Calculated properties

According to PBEsol + Boltzmann transport, platinum cobaltate delafossite (remark: the same calculation in r2SCAN missed its lab check; may not be converged) has an electrical resistivity due to phonon scattering at 373 K, current along a of 3.29 μΩ cm, a phonon-limited electrical resistivity along c at 373 K of 1840 μΩ cm and a directionally averaged electron-phonon resistivity at 373 K of 4.93 μΩ cm.
According to harmonic transition-state theory on RPBE//rev-vdW-DF2, the surface reaction IrF$_{6}$_ads → IrF$_{5}$_ads + F_ads on Ir(211) with 7.3 × 10¹⁴ cm⁻² of preadsorbed NH (surface cell area 1.09 nm²) (remark: includes a transfer of charge that depends on the cell, and is probably overstated; the layer rearranges into a higher form than its reference, and a lower one may exist; may be too fast, as any rise to the separated fragments isn't counted) has a lg(k$_{fwd}$/s⁻¹) at 200 °C of -4.4, a lg(k$_{fwd}$/s⁻¹) at 300 °C of -1.6 and a lg(k$_{fwd}$/s⁻¹) at 400 °C of 0.4.
At the hybrid DFT (HSE06) level, an O vacancy with 2 N in place of 2 O beside it near the interface of Al2SiO5 on GaN(0001) (0.8 Å into amorphous Al$_{2}$SiO$_{5}$ from interface 1 (Ga face, (0001), of GaN)) (remark: one site in one model; includes a wider rearrangement of the stack; its depth differs with its charge; this method missed its lab check) shows a (0/-1) charge transition level above the VBM of GaN of 2.76 eV and a (-1/-2) charge transition level above the VBM of GaN of 2.81 eV.
At the LAK on r2SCAN geometries level, an O atom (bonded to 3 In and 1 Ga; 2.82 Å from the defect) at interstitial H (charge -1; as H on metal; nearest metals In at 1.9 Å, In at 1.9 Å, Ga at 2.6 Å, In at 3.2 Å and Ga at 3.3 Å) in amorphous In-Ga-O with In:Ga = 2:1 (remark: such values missed their lab check; a learned potential made the glass; usually not the lowest form at this charge; includes a lasting rearrangement of the glass) shows a ¹⁷O quadrupolar coupling constant C_Q of 2.91 MHz.
According to HSE06 ΔSCF on r2SCAN+rVV10 geometries, a surface In atom (bonded to 5 O, and to Cl of the adsorbate; 1.1 Å below the adsorbate-free surface's top heavy atom; one of 3 alike) beside reacted HfCl4 (split into Cl3Hf (on In and O) and Cl (on In)) on bare bixbyite In2O3(111) (coverage 0.56 per nm²) (remark: its lab check passed, but had no case like this; its calibration, in a metal, may not carry over; other products may be lower) has an In 3d5/2 binding energy (referenced to the vacuum level of the adsorbate-free surface, calibrated to one measured line) of 449.85 eV.
At the r2SCAN+rVV10 level, a surface O atom (bonded to Si, and to Sb of the adsorbate; 0.3 Å below the adsorbate-free surface's top heavy atom) beside the adsorbed product of the step O-Sb(NMe2)2* + H → O-Sb(NMe2)* + HNMe2 (earlier: Sb(NMe2)3 binds at O-H and loses NMe2 as HNMe2) on (101)-oriented α-cristobalite SiO$_{2}$ with a single-silanol surface concentration of 4.9 × 10¹⁴ cm⁻² (θ = 0.61 nm⁻²) (remark: the product may have lower forms) shows an O–Si bond length of 1.61 Å and an oxygen–antimony bond distance to the adsorbate of 2.01 Å.
According to r2SCAN-D4//rev-vdW-DF2, solid Cu(thd)2 (molecular solid, P21/c, 2 f.u. per primitive cell) (remark: the same calculation in rev-vdW-DF2 missed its lab check on differences between like compounds; melting and decomposition are ignored; this method overstates metal-organics' vapor pressures, on average over tenfold; a very soft mode may overstate the entropy and pressure) has a log10 of the vapor pressure in Pa at 125 °C of 1.7, a log10 of the vapor pressure in Pa at 175 °C of 3.6 and a log10 of the vapor pressure in Pa at 225 °C of 5.1.
At the hybrid DFT (HSE06) level, Ca on Hf's site next to N on O's site in monoclinic HfO2 [P21/c] (charge -2, spin 1/2, on the O site with 4 Hf at a mean 2.20 Å, about C1 symmetry, nucleus: Hf with 6 O at 2.04 to 2.30 Å and 1 N at 2.14 Å, 2.14 Å from the atom with the most spin) (remark: the isotropic part lacks core polarization) shows a principal component of A(¹⁷⁷Hf) with the smallest absolute value of -17.3 MHz, a ¹⁷⁷Hf A-tensor eigenvalue of intermediate magnitude of -19.3 MHz and a ¹⁷⁷Hf HFC principal value A$_{ii}$ (greatest in magnitude) of -21.3 MHz.
According to DFT (r2SCAN), the (112)[1-10] symmetric tilt grain boundary in C11b MoSi2 (tensile loading along the GB normal, 0 K, lateral cell constrained, 42 sites, minimum in-plane width 4.5 Å, GBs 14 Å apart, E$_{cut}$ = 450 eV, strain referred to the clean bicrystal length) has a distance between the Mo-Si neighbours that the load stretches most (at the highest stress) of 3.25 Å, a largest inscribed-sphere radius at maximum stress, to the nearest nucleus of 2.5 Å and a maximum sideways shift between adjacent atoms at the stress peak of 0.2 Å.
According to rev-vdW-DF2, cyclo[C(CH2CH3)CH2CH2CHCH] adsorbed on Rh(100) has a shortest C-Rh distance (adsorbate C, surface Rh) of 2.10 Å and a longest C–C bond in the adsorbed species of 1.55 Å.
At the r2SCAN ΔSCF on r2SCAN+rVV10 geometries level, a Si atom (bonded to 2 H and 2 Cl, and to O of the surface) of intact adsorbed SiH2Cl2 on bare monoclinic ZrO2(-111) (coverage 0.75 per nm²) (remark: its lab check passed, but had no case like this; at best metastable, as a reacted form is lower) shows a Si 2p3/2 binding energy (referenced to the vacuum level of the adsorbate-free surface, calibrated to one measured line) of 106.94 eV.
According to ωB97M-V/SMD//B3LYP-D4, the fifth transition state in the aqueous cleavage of the Si-H bond of SiH2(NH2)-H (a cluster model of hydrogen-rich nitride or polysilazane) by OH⁻ (3 further explicit waters, etchant at 1 mol/L, associative path; at this point: Si-N breaks and 2 H transfers) has an IAO partial charge of the central Si of 1.34 e and an intrinsic atomic orbital (IAO) charge of the departing hydrogen of -0.48 e.
At the HSE06 on r2SCAN geometries level, an O atom (bonded to 2 In and 1 Ga; 3.89 Å from the defect) at interstitial H (charge -1; as H on metal; nearest metals Zn at 1.8 Å, In at 1.8 Å, Zn at 3.2 Å, Ga at 3.4 Å and Ga at 3.7 Å) in amorphous In-Ga-Zn oxide (In:Ga:Zn = 4:1:1) (remark: such values missed their lab check; a learned potential made the glass; usually not the lowest form at this charge; includes a lasting rearrangement of the glass) shows a ¹⁷O quadrupolar coupling constant C_Q of 5.63 MHz.
At the DD-r2SCAN level, Mg on Si's site next to interstitial F in 4H-SiC [P63mc] (on the hexagonal site of Si, net spin 1 μB at charge -2 and 0 μB at charge -3) (remark: one charge is never the lowest (negative U); the pair isn't bound at some charges) shows a (2-/3-) defect level above the top of the valence band of 2.30 eV and a (2-/3-) defect level below the bottom of the conduction band of 1.21 eV.
According to LAK on r2SCAN geometries, an O atom (bonded to 2 In and 2 Zn; 2.88 Å from the defect) at an O vacancy (charge 0; the missing O was bonded to 4 Zn; nearest metals Zn at 1.6 Å, Zn at 1.7 Å, Zn at 1.8 Å, Zn at 2.4 Å and Zn at 3.4 Å) in amorphous In-Zn-O with In:Zn = 1:2 (remark: such values missed their lab check; a learned potential made the glass) has a ¹⁷O quadrupolar coupling constant C_Q of 2.22 MHz.
At the DFT (r2SCAN) level, vanadium aluminum carbide [P6$_{3}$/mmc, no. 194] (MAX phase, relaxed shear along [1$\bar{1}$00] on (0001)) (remark: not checked against measurements) shows a shear strain (engineering) at peak stress of 12.2 %.
According to TASK, defect complex of an oxygen vacancy and an added hydrogen atom near the a-HfO$_{2}$/a-Al$_{2}$O$_{3}$ heterointerface (at a depth of 1.9 Å in amorphous HfO$_{2}$ from interface 1) (remark: one site in one model; the same calculation in HSE06 missed its lab check) has an E$_{t}$ − E$_{v}$ (+1/-1), a-HfO$_{2}$ of 3.90 eV.
At the r2SCAN on HSE06 geometries level, Mn on Hf's site in HfZrO4 [Pc] (polar orthorhombic phase, Hf and Zr in alternate (001) planes, charge +1, spin 2, about C1 symmetry, nucleus: O with 1 Mn at 1.97 Å, 1 Zr at 2.41 Å and 1 Hf at 2.51 Å, 1.97 Å from the atom with the most spin) (remark: a state with opposed spins is lower; the ground state is unsure) shows an e²qQ/h for ¹⁷O of -10.5 MHz and a Voronoi atomic spin population ρ of 0.739 electrons.
According to HSE06//r2SCAN+rVV10, the removal of one surface atom as SiF2(g) on initially clean Si(111)-(2×2) adatom–rest-atom surface after adsorption of 11.7 F atoms per nm² (1.53 nm² surface cell) (remark: not checked against measurements; a rebuilt layer, which a real surface needn't reach; an upper bound) has a ΔE$_{rem}$ (minimum over sites found, any ligands supplied by the surface) of 1.93 eV.
At the PBEsol on rescaled r2SCAN geometries level, the Mn-Cl pair (Mn on Cu's site and Cl on Cu's site) in Cu [Fm-3m] (108-site supercell, 4.99 Å apart, on lattice sites 5.05 Å apart, sharing 1 host neighbour) (remark: the same calculation in r2SCAN missed its lab check on indium's pairs in Cu and Ag) shows an E$_{bind}$ (> 0 attractive, < 0 repulsive) of 0.040 eV.
At the rev-vdW-DF2 level, the reaction AlH3(N(CH3)3)* → AlH3* + N(CH3)3* on Al/Cu-terminated θ-CuAl2(101) (remark: this method puts whole depositions too far uphill; a bond is so stretched that an adsorbate may be little more than its pieces) shows a reaction energy with each species adsorbed separately of -0.05 eV.
At the LAK on r2SCAN geometries level, an O atom (bonded to 2 In and 1 Ga; 2.72 Å from the defect) at an O vacancy (charge +2; the missing O was bonded to 1 In and 2 Ga; nearest metals Ga at 1.8 Å, In at 1.9 Å, Ga at 2.9 Å, Ga at 3.2 Å and In at 3.7 Å) in amorphous In-Ga-O with In:Ga = 1:1 (remark: such values missed their lab check; a learned potential made the glass) shows a ¹⁷O quadrupolar coupling constant C_Q of 5.09 MHz.
At the ωB97M-V//ωB97X-D3(BJ) level, the pre-reactive complex for gas-phase ligand exchange between NbH$_{2}$Cl$_{3}$ and BH$_{3}$ to form NbH$_{3}$Cl$_{2}$ and BH$_{2}$Cl (spin singlet) (remark: not checked against measurements) shows a relative enthalpy ΔH at 298 K (isolated reactants taken as zero) of -155.0 kJ/mol.
At the HISS level, oxygen vacancy (V_O) close to the interface between amorphous ZrO$_{2}$ and amorphous SiO$_{2}$ (5.6 Å deep in a-SiO$_{2}$ from interface 2, bonded to 2 Si, for E$_{F}$ at the valence band edge of a-ZrO$_{2}$ and O$_{2}$ molecules as the reservoir) (remark: one site in one model; includes a wider rearrangement of the stack; not converged with the cell's size; not checked against measurements) shows a formation energy of the +2 charge state of -1.05 eV.
According to rev-vdW-DF2, Ni(dmap)2 adsorbed on Ni/Si-terminated NiSi(010) (axes b < a < c) (dmap: 1-dimethylamino-2-propoxide) (remark: some starts fell apart, so it may be short-lived) has a maximum C–N bond distance in the adsorbate of 1.47 Å and a Ni–N bond length in the adsorbate of 2.28 Å.
According to DFT (PBEsol), Pca2_1 HfO$_{2}$:La with 6.25% La on the cation sublattice and 1.56% compensating plus 3.12% uncompensated V_O on the O sublattice (σ = 0, Hf$_{30}$La$_{2}$O$_{61}$ SQS (one configuration), homogeneous P reversal through Pbcm, O anions traversing the metal planes) (remark: not checked against measurements; an electronic state is unsure) has an energy difference between the reversed and initial states at fixed dopant positions of 7.0 meV per formula unit.
At the r2SCAN+rVV10 level, In/F co-doped BaZrO$_{3}$ perovskite (1 In replacing Zr and 1 F replacing O per 8 f.u.) (configuration: lowest-energy found, stress: none, space group: Pm, axes: pseudocubic (a ≤ b ≤ c)) (remark: not checked against measurements; its symmetry isn't settled; includes local shifts around the defects) shows a polar displacement parallel to a averaged over zirconium sites of 0.000 Å, an average polar displacement of Zr along b of 0.000 Å and a mean Zr polar displacement along the c axis of 0.021 Å.
According to HSE06 on r2SCAN+rVV10 geometries, polar Pca2₁ ZrO$_{2}$ containing Zn on 3.12% of cation sites together with compensating O-site vacancies on 1.56% of O sites ((111) film with ε$_{xx}$ = ε$_{yy}$ = 0% in the film plane, one Zr$_{31}$ZnO$_{63}$ SQS supercell, homogeneous reversal via space group Pbcm, O atoms traversing the cation planes) has a theoretical band-gap energy (at the transition state) of 4.82 eV.
According to DFT (PBEsol), the band of the O-H stretch of weakly hydrogen-bonded OH bonded to two Al (the lower in wavenumber of 2 such; one mode per cell) at the reacting site after the step O-SiMe3* + Al2Me6 → O-Al2Me5* + SiMe4 (earlier: SiMe3(NMe2) binds at O-H and loses NMe2 as HNMe2) on OH-terminated α-Al$_{2}$O$_{3}$(0001) with 15.3 bridging OH nm⁻² (cell area 1.4 nm²) (remark: not checked against measurements; the product may have lower forms; rough, from few k-points) has an IR band intensity per simulation cell (sum over both field directions parallel to the surface) of 69 km/mol.
At the DFT (PBEsol) level, the hcp Ru (11$\bar{2}$2)[1$\bar{1}$00] symmetrical tilt grain boundary containing S (solute coverage 1.06 atoms/nm²) (remark: the same calculation in r2SCAN missed its lab check) shows a solute segregation energy from its most stable site in bulk Ru to the most favourable segregation site (negative for exothermic segregation) of -0.87 eV.
At the r2SCAN+rVV10 level, a top Co atom (originally bonded to 5 O) carrying 2 Cl and 1 py (the surface has 2 H on its O atoms; py = pyridine) on bare CoO(100) (1.42 nm² cell) shows a Bader charge of the Co atom of 1.16 e, a combined Bader charge of the ligands of -1.29 e, a Δz of the Co atom (positive outward) of 2.01 Å, a smallest bond length linking the cobalt atom to the surface of 1.90 Å and a number of surface atoms still bonded to the Co atom of 1.
According to PBE0-D3(BJ)//ωB97X-D3(BJ), the gas-phase dissociation As(NH2)(NHtBu)2 → As(NH2)(NHtBu) + NHtBu (remark: not checked against measurements) has a dissociation energy at 0 K of 2.65 eV.